amorphous phase of In-Ga-Zn-O with 2:1:1 cation stoichiometry, In atom (neighbours O at 2.01, 2.10, 2.16, 2.32 and 2.45 Å; nearest metal In at 3.08 Å), quenched, defect-free, sample ID 3 / r2SCAN meta-GGA (remark: not checked against measurements; a learned potential made the glass) / In 1s XPS binding energy shift (initial-state approximation) referenced to the mean of all In sites in the defect-free film: 0.76 eV